Computed values

the reaction Al(CH3)2ClF* → Al(CH3)ClF* + CH3* on Al-terminated D023-ZrAl3(110) was studied in rev-vdW-DF2 (remark: this method missed its lab check), where its activation energy from the adsorbed reactant equals 0.87 eV.
Within rev-vdW-DF2, the reaction Ru(CH2CHCHCH2)(PhEt)* → Ru(CH2CHCHCH2)* + PhEt* on Ru(0001) precovered with 7.5 NH per nm² (1.59 nm² cell, PhEt: ethylbenzene) (remark: this method missed its lab check on clean surfaces' barriers; an adsorbate's ring lies on the surface, and has nearly left its metal; the layer has a lower arrangement that the search missed; the saddle has no imaginary mode on a rigid slab; the top lies below the separated reactants or products) is found to have an activation energy from the adsorbed reactant of -0.03 eV.
Within r2SCAN+rVV10//rev-vdW-DF2, the surface reaction CH3CH2CH_ads → CH3CH2C_ads + H_ads on Ti5Si3(0001), Si/Ti termination (remark: the same calculation in rev-vdW-DF2 missed its lab check; run without spin, with rev-vdW-DF2's change with spin added; the program warned about an electronic state) is found to have an activation energy from the adsorbed reactant of 0.49 eV.
Within rev-vdW-DF2, the reaction Ni(CH2CHCH2)(Cp)* → Ni(CH2CHCH)(Cp)* + H* on Si-terminated NiSi2(111) precovered with 7.8 Cl per nm² (A = 1.15 nm²) (remark: this method missed its lab check on clean surfaces' barriers; the surface itself rearranges; the layer rearranges into a higher form than its reference, and a lower one may exist) is found to have an activation energy from the adsorbed reactant of 2.24 eV and an apparent activation energy relative to the gas-phase reactant of 1.57 eV.
Within RPBE//rev-vdW-DF2, cyclo[C(CH2CH3)CH2CH2CH2CH2]* → cyclo[C(CH2CH3)CH2CH2CH2CH]* + H* on Ir(100) is found to have an activation energy from the adsorbed reactant of 0.25 eV.
the reaction RuCl2(CO)3* → RuCl2(CO)2* + CO* on Al-terminated RuAl(100) precovered with 5.6 CH3 per nm² (1.07 nm² cell) was studied in RPBE//rev-vdW-DF2 (remark: the layer rearranges into a higher form than its reference, and a lower one may exist), where its activation energy from the adsorbed reactant equals 1.15 eV.
Within rev-vdW-DF2, Ta(CH3)3Cl2* → Ta(CH3)3Cl* + Cl* on TaSi2(10-12), Si-terminated, 6.5 CH3 nm⁻² precoverage (A = 1.53 nm²) (remark: this method missed its lab check on clean surfaces' barriers; the surface itself rearranges; the saddle has no imaginary mode on a rigid slab; the layer rearranges into a higher form than its reference, and a lower one may exist) is found to have an activation energy from the adsorbed reactant of 1.79 eV.
Within r2SCAN+rVV10//rev-vdW-DF2, F transfer from adsorbed SiFN(CH3)2 to the Si/Ti-terminated C54-TiSi2(131) surface (unit cell with a < b < c) to give SiN(CH3)2* and F* (remark: the same calculation in rev-vdW-DF2 missed its lab check) is found to have an activation energy from the adsorbed reactant of 0.16 eV.
the reaction Al(N(CH3)2)(iPr-amd)* → Al(iPr-amd)* + N(CH3)2* on Al/Cu-terminated η2-CuAl(001) (axes b < c < a) (iPr-amd: N,N'-diisopropylacetamidinate) was studied in RPBE//rev-vdW-DF2, where its activation energy from the adsorbed reactant equals 0.85 eV.
SiHCl3* → SiCl3* + H* on Mo3Si(110), Si-terminated, 3.7 PF3 nm⁻² precoverage (A = 1.35 nm²) was studied in optB88-vdW//rev-vdW-DF2 (remark: the same calculation in rev-vdW-DF2 missed its lab check on clean surfaces' barriers), where its activation energy from the adsorbed reactant equals 0.50 eV.
the reaction Ni(CH2CHCH2)2* → Ni(CH2CHCH2)(CH2CHCH)* + H* on Ni-terminated δ-Ni2Si(100) (axes b < a < c) precovered with 2.9 CH2CHCH2 per nm² (A = 1.05 nm²) was studied in r2SCAN+rVV10//rev-vdW-DF2 (remark: the same calculation in rev-vdW-DF2 missed its lab check on clean surfaces' barriers; the layer rearranges into a higher form than its reference, and a lower one may exist), where its activation energy from the adsorbed reactant equals 0.68 eV and its apparent activation energy relative to the gas-phase reactant equals -0.34 eV.
the reaction CH4* → CH3* + H* on Al-terminated Al3Ti(110) precovered with 8.6 CH3 per nm² (1.4 nm² cell) was studied in rev-vdW-DF2 (remark: this method missed its lab check on clean surfaces' barriers; the surface itself rearranges; the layer rearranges into a lower form than its reference; an adsorbed state may be short-lived; the layer has a lower arrangement that the search missed; counts from the reactant's rearranged layer; the top may be too high, as its layer is in a higher form than the reactant's; the layer is metastable), where its activation energy from the adsorbed reactant equals 2.74 eV.
Within rev-vdW-DF2, Al–Cl bond cleavage (Al(CH3CH(CH2)CH3)3Cl* → Al(CH3CH(CH2)CH3)3* + Cl*) on the Al/Ir termination of IrAl(110) (remark: this method missed its lab check; a bond is so stretched that an adsorbate may be little more than its pieces; the saddle has no imaginary mode on a rigid slab; the barrier may be too low, as DFT didn't follow the whole path) is found to have an activation energy from the adsorbed reactant of 0.55 eV.
the reaction Ni(acac)2* → Ni(acac)* + acac* on Al/Ni-terminated NiAl(110) precovered with 1.2 acac per nm² (1.64 nm² cell, acac: acetylacetonate) was studied in rev-vdW-DF2 (remark: this method missed its lab check on clean surfaces' barriers; the barrier may be far too high, as the path may not begin at the reactant's lowest pose; the path may rise further; only an estimate, as no saddle converged), where its activation energy from the adsorbed reactant equals 0.89 eV and its apparent activation energy relative to the gas-phase reactant equals -1.33 eV.
the elementary step SiH3CH3* → SiH2CH3* + H* on CoSi(100) (Co/Si termination, CO precoverage 3.4 nm⁻²) (A = 1.17 nm²) was studied in rev-vdW-DF2 (remark: this method missed its lab check on clean surfaces' barriers), where its activation energy from the adsorbed reactant equals 0.21 eV, its E_TS − E(separately adsorbed products) equals 0.40 eV and its apparent activation energy relative to the gas-phase reactant equals -1.20 eV.
Within optB88-vdW//rev-vdW-DF2, the reaction SiCl* → Cl* + Si* on Si-terminated tetragonal WSi2(112) precovered with 12.1 O per nm² (A = 1.24 nm²) (remark: the same calculation in rev-vdW-DF2 missed its lab check on clean surfaces' barriers; the surface itself rearranges; the layer rearranges into a higher form than its reference, and a lower one may exist; an adsorbed state may be short-lived; the barrier may be far too high, as the path may not begin at the reactant's lowest pose; the saddle has no imaginary mode on a rigid slab; may include a further rebuilding of the surface) is found to have an activation energy from the adsorbed reactant of 0.35 eV.
Within r2SCAN+rVV10//rev-vdW-DF2, the elementary step SiCl4* → SiCl3* + Cl* on tetragonal MoSi2(112) (Si termination) with N(CH3)2 pre-adsorbed at 4.0 per nm² (A = 1.24 nm²) (remark: the same calculation in rev-vdW-DF2 missed its lab check on clean surfaces' barriers; the barrier may be too low, as DFT didn't follow the whole path) is found to have an activation energy from the adsorbed reactant of 1.07 eV and an apparent activation energy relative to the gas-phase reactant of 0.65 eV.
Within r2SCAN+rVV10//rev-vdW-DF2, the SiClOCH3* → SiOCH3* + Cl* elementary reaction on Si-terminated ZrSi2 ((021) facet, axes c < a < b) (remark: the same calculation in rev-vdW-DF2 missed its lab check) is found to have an activation energy from the adsorbed reactant of 0.58 eV.
Within optB88-vdW//rev-vdW-DF2, AlH(CH3)2(ad) → Al(CH3)2(ad) + H(ad) on Al/Sc-terminated Al3Sc(111) precovered with 5.2 × 10¹⁴ I atoms/cm² (A = 1.16 nm²) (remark: the same calculation in rev-vdW-DF2 missed its lab check on clean surfaces' barriers; an adsorbed state may be short-lived) is found to have an activation energy from the adsorbed reactant of 0.10 eV.
the elementary step *SiOC(CF3)(CHC(CF3)(O)) → *hfac + *Si over Rh(100) (hfac: hexafluoroacetylacetonate) was studied in RPBE//rev-vdW-DF2 (remark: the barrier may be too low, as DFT didn't follow the whole path), where its activation energy from the adsorbed reactant equals 0.71 eV.
the reaction HfCp2Cl* → HfCp2* + Cl* on Si-terminated HfSi(210) (axes b < c < a) was studied in optB88-vdW//rev-vdW-DF2 (remark: the same calculation in rev-vdW-DF2 missed its lab check; the top lies below the separated reactants or products), where its activation energy from the adsorbed reactant equals 0.62 eV.
Within optB88-vdW//rev-vdW-DF2, the AlH2Cl* → AlH2* + Cl* step on a θ-CuAl2(101) slab with mixed Al/Cu termination (remark: the same calculation in rev-vdW-DF2 missed its lab check) is found to have an activation energy from the adsorbed reactant of 0.19 eV and an apparent activation energy relative to the gas-phase reactant of -1.28 eV.
Within RPBE//rev-vdW-DF2, the elementary step W(CH2)(CH3)5* + * → W(CH3)5* + CH2* on W(110) is found to have an activation energy from the adsorbed reactant of 0.10 eV.
the elementary step Si2H6* → 2 SiH3* on a NiSi(111) slab exposing both Ni and Si and precovered with 2.6 PF3/nm² (A = 1.16 nm²) was studied in RPBE//rev-vdW-DF2 (remark: the surface itself rearranges; the layer rearranges into a higher form than its reference, and a lower one may exist; the reactant is unbound in this method, so this means little), where its activation energy from the adsorbed reactant equals 1.17 eV.
the surface reaction SiF2I2_ads → SiF2I_ads + I_ads on CoSi2(110), Co/Si termination was studied in rev-vdW-DF2 (remark: this method missed its lab check), where its activation energy from the adsorbed reactant equals 0.13 eV and its apparent activation energy relative to the gas-phase reactant equals -0.69 eV.
the reaction SiH3CH3* → SiH2CH3* + H* on Si-terminated IrSi(011) (axes b < a < c) precovered with 2.5 CH2CHCH2 per nm² (1.57 nm² cell) was studied in optB88-vdW//rev-vdW-DF2 (remark: the same calculation in rev-vdW-DF2 missed its lab check on clean surfaces' barriers), where its activation energy from the adsorbed reactant equals 0.33 eV and its E_TS − E(separately adsorbed products) equals 2.05 eV.
Within r2SCAN+rVV10//rev-vdW-DF2, the surface reaction HCHO(ad) → CH2(ad) + O(ad) on ethylbenzene-modified Mo(110) (1.7 molecules nm⁻²) (1.75 nm² cell, PhEt: ethylbenzene) (remark: the same calculation in rev-vdW-DF2 missed its lab check on clean surfaces' barriers; the search may have missed a lower arrangement of the layer) is found to have an activation energy from the adsorbed reactant of 0.47 eV and an E_TS − E(separately adsorbed products) of 2.23 eV.
Within r2SCAN+rVV10//rev-vdW-DF2, SiH2I2* dissociation into SiH2I* and I* on Si-terminated NbSi2(10-12) with 6.5 preadsorbed Br atoms per nm² (A = 1.53 nm²) (remark: the same calculation in rev-vdW-DF2 missed its lab check on clean surfaces' barriers; the surface itself rearranges; the layer rearranges into a higher form than its reference, and a lower one may exist; the barrier may be too low, as DFT didn't follow the whole path) is found to have an activation energy from the adsorbed reactant of 1.82 eV, an E_TS − E(separately adsorbed products) of 1.31 eV and an apparent activation energy relative to the gas-phase reactant of 1.33 eV.
the decomposition of adsorbed Al(CH3CH(CH2)CH3)F2 to adsorbed AlF2 and CH3CH(CH2)CH3 on aluminum-terminated Ni2Al3(10-11) was studied in optB88-vdW//rev-vdW-DF2 (remark: the same calculation in rev-vdW-DF2 missed its lab check), where its activation energy from the adsorbed reactant equals 0.70 eV and its apparent activation energy relative to the gas-phase reactant equals -1.89 eV.
Within RPBE//rev-vdW-DF2, the reaction Hf(N(CH3)2)3(Cp)* → Hf(N(CH3)2)2(Cp)* + N(CH3)2* on Hf/N-terminated HfN(100) (remark: only an estimate, as no saddle converged; the reactant is unbound in this method, so this means little) is found to have an activation energy from the adsorbed reactant of 0.01 eV.
Within rev-vdW-DF2, Al(acac)(CH3)2* → Al(acac)(CH3)* + CH3* on Pt(111) (acac: acetylacetonate) (remark: this method missed its lab check; a bond is so stretched that an adsorbate may be little more than its pieces) is found to have an activation energy from the adsorbed reactant of 0.27 eV.
the reaction SiF3N(CH3)2* → SiF2N(CH3)2* + F* on Si-terminated Mo5Si3(110) was studied in r2SCAN+rVV10//rev-vdW-DF2 (remark: the same calculation in rev-vdW-DF2 missed its lab check), where its activation energy from the adsorbed reactant equals 0.77 eV and its apparent activation energy relative to the gas-phase reactant equals 0.25 eV.